bare wurtzite ZnO(10-10) surface, surface Zn atom (bonded to 3 O; 0.3 Å below the surface's top heavy atom; one of 8 alike)
functional: r²SCAN ΔSCF on r²SCAN+rVV10 geometries
Zn 2p3/2 relative binding energy (substrate line set to zero): 0.82 eV
ΔBE_initial(Zn 2p3/2) vs. substrate peak: 0.80 eV
Zn 2p3/2 core-level shift from the substrate line (final-state part only): 0.02 eV

bare amorphous InGaZnO4, surface Zn atom (bonded to 3 O, and to O of the adsorbate; 1.6 Å below the adsorbate-free surface's top heavy atom) beside intact adsorbed iPrOH, coverage 0.86 per nm²
functional: HSE06 ΔSCF on r²SCAN+rVV10 geometries
remark: its lab check passed, but had no case like this; one small patch, and a learned potential made the glass
Zn 2p3/2 relative binding energy (substrate line set to zero): 0.31 eV